Compound & Symmetry & Case & Method & Result \\
\hline
TlGa7Br8Cl8 & P1 & - & rev-vdW-DF2 & magnetic moment 0.0 μB per atom \\
LiTi2Ta6Nb10C15S6 & P-31m & - & r2SCAN meta-GGA & bulk modulus 123 GPa \\
Ti2TaO6 & C2/m & (021) surface & r²SCAN+U & surface energy 1.1 J/m² \\
TiNb3Al8 & P4/mmm & - & r2SCAN meta-GGA & shear modulus 93 GPa; Young's modulus 228 GPa \\
SrCu2O2 & Immm & (101)-oriented surface & r2SCAN meta-GGA & surface energy 0.4 J/m² \\
Hf3In2C2 & P-3m1 & (0001) surface & DFT (PBEsol) & surface energy 0.8 J/m² \\
SrLa7GaAl7O24 & R3 & (3-1-21) surface & r2SCAN meta-GGA & surface energy 1.6 J/m² \\
Hf3Ti2Ta7Au3 & Cmmm & - & DFT (PBEsol) & calculated band gap 0.0 eV \\